Calculated properties

Compound & Space group & Method & Shear elastic modulus [GPa] & Elastic modulus (E) [GPa] \\
\hline
rhombohedral Pd3S2Se6 & R-3 & r²SCAN+rVV10 & 24 & 64 \\